DFT results

ωB97M-V/SMD//B3LYP-D4 gives the aqueous-phase reaction SiF<sub>3</sub>-Si(SiH<sub>3</sub>)<sub>2</sub>GeH<sub>3</sub> + F⁻ (Si–Si cleavage, SiGe cluster model) (associative attack at 1 molar etchant, with 3 more water molecules included explicitly) (remark: this method missed its lab check; the vibrations don't confirm a saddle) an electronic energy of the third transition state relative to the separated reactants (Si-Si breaks) of -62.4 kJ/mol.
PBE0-D3(BJ)/SMD//B3LYP-D4 gives neutral aqueous hydrolysis of Ge(SiH<sub>3</sub>)(OH)<sub>2</sub>–SiH<sub>3</sub> (a cluster mimicking SiGe) at the Ge–Si bond (no extra explicit waters, [etchant] = 1 mol/L, direct path with no adduct formed) (remark: this method missed its lab check; ωB97M-V's barriers for Ge and SiGe are far above those from measured etch rates) a free energy of activation ΔG<sub>act</sub> (25 °C, max. rise from reactants or any prior minimum) of 176.7 kJ/mol and a log10 of the Eyring rate constant per bond (s⁻¹) in pure water at 25 °C of -18.2.
r2SCAN predicts that a Cr-on-Nb substitution in NbB<sub>2</sub> in P6/mmm has a partial charge on chromium from Bader analysis of 1.10 e, a magnetic moment on the Cr atom of 2.71 Bohr magnetons, a relaxation volume of -2.4 Å3, a shortest Cr-B interatomic distance of 2.41 Å and a shortest Cr-Nb interatomic distance of 3.10 Å.
LDA gives an antiparallel bilayer of MgBr2 on GaSe in AbbA BaC stacking (sites lettered from the bottom, anions in capitals, strained to a common lattice) (remark: not checked against measurements) a vertical distance between the nearest atomic planes of adjacent layers of 3.176 Å, a Δφ (electrostatic potential in vacuum, above minus below) of 118.9 mV, a wavenumber of the rigid-layer shear mode of 13.6 cm⁻¹ and an ω<sub>LBM</sub> (rigid layers) of 28.5 cm⁻¹.
r2SCAN+rVV10 predicts that one H2 molecule in amorphous MgAl2O4 (at one cell's lowest site, centred 2.46 Å from the nearest atom of the undisturbed glass, closest contact H to O 2.40 Å, at rest) (remark: a learned potential made the glass) has a highest harmonic vibrational wavenumber of the guest in the rigid glass of 4280 cm⁻¹, a 2nd largest harmonic wavenumber of the guest species with the host immobilized of 610 cm⁻¹, a 3rd highest harmonic normal-mode frequency of the gas species with the glass network fixed of 600 cm⁻¹, a 4th highest harmonic vibrational wavenumber of the guest in the rigid glass of 520 cm⁻¹, a 5th highest harmonic vibrational wavenumber of the guest in the rigid glass of 370 cm⁻¹ and a 6th highest harmonic vibrational wavenumber of the guest in the rigid glass of 360 cm⁻¹.
r2SCAN on HSE06 geometries predicts that an Os-on-Hf substitution in monoclinic HfO<sub>2</sub> (charge -1, spin 1/2, about C1 symmetry, nucleus: Hf with 7 O at 2.03 to 2.26 Å, 3.33 Å from the atom with the most spin) has a spin-up minus spin-down electron count in the atom's Voronoi cell of 0.001 electrons.
DD-RSH-CAM gives a Co-on-Sr substitution in cubic perovskite TiSrO<sub>3</sub> (remark: not converged with the cell's size; less sure for a partly filled d or f shell; a charge may not be stable; this method missed its lab check) a (3+/2+) triple donor level above the valence band of 0.29 eV and a (3+/2+) triple donor level below the conduction band of 3.98 eV.
r2SCAN predicts that the O interstitial in VSi<sub>2</sub> in P6<sub>2</sub>22 (another low-energy site, O with 2 Si and 2 V neighbors, 1.66 Å from the nearest ideal Si lattice position) has a ħω_min of the three O normal modes (frozen host) of 58 meV, a ħω_2 of O in the frozen host (ω<sub>1</sub> ≤ ω<sub>2</sub> ≤ ω<sub>3</sub>) of 59 meV and a vibrational quantum hν of O in a rigid host (stiffest of three modes) of 76 meV.